Computed values

## hexagonal Cu2MgLa [P63/mmc]
DFT (r2SCAN) results
modulus of elasticity in shear: 24 GPa
modulus of elasticity in tension: 62 GPa

## monoclinic ZnFeO5P [Cc]
r2SCAN+U results
density: 4.17 g cm⁻³
E_hull (compound itself excluded from the hull): 38 meV per atom

## ZrCo2Si2 [I4/mmm], compare: elements
DFT (PBEsol) results
volume calculated with the PBEsol functional: 13.14 Å3/atom
E_f (PBEsol): -0.890 eV/atom

## Cr3S4-type Ti2FeS4
DFT (r2SCAN) results
volume per atom: 17 Å3/atom

## orthorhombic CaLiSb(001) slab [Pnma]
DFT (r2SCAN) results
surface energy: 0.7 J/m²

## Ni7Ge4 [Imm2], (001) surface, no spin
DFT (r2SCAN) results
surface energy: 1.6 J/m²

## rhombohedral InGeTe [R-3m]
r2SCAN+rVV10 results
formation energy from the elements: -0.3 eV/atom

## full-Heusler MnCo2Sb(331) slab
DFT (r2SCAN) results
surface energy: 1.8 J/m²